Calculated properties

## 2H-tungsten diselenide, Co_W
HSE06 results
remark: this charge state isn't settled
distance from the Co atom to its nearest neighbour, Se (charge 0): 2.52 Å
displacement of the Co atom from the lattice site (charge 0): 0.10 Å
distance from the Co atom to its nearest neighbour, Se (charge -1): 2.38 Å
displacement of the Co atom from the lattice site (charge -1): 0.08 Å
distance from the Co atom to its nearest neighbour, Se (charge -2): 2.51 Å
displacement of the Co atom from the lattice site (charge -2): 0.03 Å

## NH* + O* -> OH* + N* step on the Mo(321) slab
rev-vdW-DF2 results
remark: not checked against measurements
reaction energy (each species adsorbed separately): 0.52 eV

## one Ti atom on free-standing monolayer 1H-MoSe2 with a vacancy of one Mo and all its six Se neighbours
RPBE on r²SCAN+rVV10 geometries results
remark: the same calculation in r2SCAN+rVV10 missed its lab check; the empty opening is metastable
binding energy (at its deepest site, against the free atom, positive if bound): 7.15 eV
energy relative to an adatom on the pristine sheet (at its deepest site): -5.56 eV

## alpha-alumina, Va_Al-mediated Y_Al diffusion, path: the lowest for long-range travel, charge -3
HSE06 results
remark: a rival form or path lies close; not checked against measurements
lowest principal value of the saddle's elastic dipole less the ground state's orientation average (positive if it expands the crystal): -12.7 eV
middle principal value of the saddle's elastic dipole less the ground state's orientation average (positive if it expands the crystal): 9.9 eV
highest principal value of the saddle's elastic dipole less the ground state's orientation average (positive if it expands the crystal): 26.9 eV

## the reaction SiHI2* → SiHI* + I* on Si-terminated C54-TiSi2(111)
rev-vdW-DF2 results
remark: not checked against measurements
reaction energy (each species adsorbed separately): -0.24 eV

## Cl-passivated Si(100)-2×1 with each dimer atom bonded to one Cl, reaction Cl* + BuSH → SBu* + HCl (BuSH = butanethiol), 1.18 nm² cell
HSE06-D3(BJ)//r²SCAN+rVV10 results
remark: not checked against measurements
reaction energy (from the separated reactants to the adsorbed products): 0.01 eV
reaction energy (from the separated reactants to the separated products): 0.02 eV
desorption energy of the gaseous product: 0.01 eV

## monoclinic hafnium oxide (P21/c), H_i, charge -1, C1 symmetry, atom: the defect's H, with 3 Hf and 4 O as neighbours
r2SCAN results
on-site force constant (stiffest axis, with all other atoms held): 8.60 eV/Å²
on-site force constant (middle axis, with all other atoms held): 7.11 eV/Å²
on-site force constant (softest axis, with all other atoms held): 3.20 eV/Å²
harmonic zero-point energy with H less that with D: 69 meV

## orthorhombic GeAsSe (Pnna), Sb_Se
DD-RSH-CAM results
remark: this method missed its lab check
highest stable charge: 1 e
lowest stable charge: -1 e

## copper atom replacing nickel at the Σ3 [1-10](112) symmetric tilt grain boundary in NiAl of CsCl type, one solute atom per 0.80 nm²
RPBE results
remark: not checked against measurements
Rice-Wang change in the work of separation per solute atom (negative if embrittling) (solute at its most stable site on either fracture surface): -0.31 eV

## O vacancy near the amorphous Al2O3/amorphous InGaZn4O7 interface, 0.1 Å into the amorphous Al2O3 from interface 1
HSE06 results
remark: one site in one model; one charge is only metastable; a nearby site is lower; a lower state of another sort isn't counted; a lower structure may be missing; this method missed its lab check
transition level above valence band of amorphous InGaZn4O7 (+2/+1): 3.27 eV
transition level above valence band of amorphous InGaZn4O7 (+2/0): 2.76 eV

## ZrCp(NMe2)3 adsorbed on TiN(111), with a full layer of O in the places of the next N, coverage 0.68 per nm², intact
r²SCAN+rVV10 results
remark: an idealized termination; a bond of the surface opens
deformation energy of the surface: 1.48 eV
deformation energy of the adsorbate: 0.76 eV
interaction energy of the deformed adsorbate and surface: -4.34 eV
nonlocal dispersion term of the adsorption energy: -0.74 eV

## non-crystalline In–Ga–Zn oxide with [In]:[Ga]:[Zn] = 2:1:3, O atom (bonded to 3 In and 1 Zn at 1.98 to 2.25 Å), defect-free, quenched sample 1
LAK on r²SCAN geometries results
remark: such values missed their lab check; a learned potential made the glass
quadrupole coupling C_Q of ¹⁷O: 3.01 MHz

## the aqueous equilibrium [Fe(C2H3O2)(H2O)5]²⁺ + C2H3O2⁻ ⇌ [Fe(C2H3O2)2(H2O)4]⁺ + H2O, ligand, in any protonation state: acetate
r²SCAN-D4/SMD//B3LYP-D4 with 12 explicit outer waters results
remark: the same calculation in ωB97M-V/SMD missed its lab check; the method's mean absolute error on like measurements is 1.9 log units
log10 of the binding constant at 25 °C: 4.2

## elementary step Ni(CH2CHCH)* → Ni* + CH2CHCH* on the Si-terminated NiSi2(111) slab
harmonic transition-state theory on r²SCAN+rVV10//rev-vdW-DF2 results
remark: the same calculation in rev-vdW-DF2 missed its lab check on barriers; the saddle is mainly another motion than the bond's breaking
log10 of the forward rate constant in s⁻¹ (200 °C): 5.5
log10 of the forward rate constant in s⁻¹ (300 °C): 6.8
log10 of the forward rate constant in s⁻¹ (400 °C): 7.8
log10 of the backward rate constant in s⁻¹ (300 °C, per site at unit coverages): 2.4

## tetragonal (P42/nmc) Hf0.5Zr0.5O2 with Ge on 6.25% of the cation sites, clamped to the polar phase's (111) plane at +2% biaxial strain, in its own lowest orientation, one quasi-random Hf15Zr15Ge2O64 cell
r2SCAN results
remark: the same calculation in r2SCAN+rVV10 missed its lab check; the tetragonal cell is distorted, and is tetragonal only on average
energy relative to the polar Pca21 film: -7.3 meV per formula unit

## unsupported orthorhombic SnO2(100) film (α-PbO2 type, Pbcn, 6 cation layers), indexed on a 4.7 × 5.7 × 5.2 Å cell, with 2 HF taken up on each face per 30 Å² cell
r²SCAN+rVV10 results
remark: not checked against measurements
surface stress along the cell's 5.23 Å edge (positive if tensile): -0.57 N/m
surface stress perpendicular to the cell's 5.23 Å edge (positive if tensile): 0.88 N/m
magnitude of the shear surface stress along the cell's 5.23 Å edge: 0.00 N/m